Computed values

Formula	Case	Theory	Remark	Activation barrier (from the adsorbed state) [eV]	Transition-state energy (relative to the separated reactants) [eV]
HfO2(-111) (monoclinic, hydroxylated, terminal OH 2.3/nm², bridging OH 2.3/nm²)	reaction HfCp(NMe2)3 → Hf(C5H5)(NMe2)2* + NMe2* (HfCp(NMe2)3 = (cyclopentadienyl)tris(dimethylamido)hafnium), slab cell with a surface area of 1.31 nm²	rev-vdW-DF2//r²SCAN+rVV10	r2SCAN+rVV10 missed its lab check on barriers	0.42	-0.65